DFT results

RPBE ΔSCF on r2SCAN+rVV10 geometries gives a surface Ir atom (bonded to 9 Ir, and to Cl and Mo of the adsorbate; 0.1 Å above the adsorbate-free surface's top heavy atom) beside the adsorbed product of the step MoO2Cl2 → MoOCl2* + O* on pristine Ir(111) (surface concentration Γ = 0.98 nm⁻²) (remark: its lab check passed, but had no case like this; the product may have lower forms) an Ir 4f7/2 binding energy (referenced to the Fermi level, calibrated to one measured line) of 60.58 eV and an EB(Ir 4f7/2) − EB(substrate Ir 4f7/2) of -0.23 eV.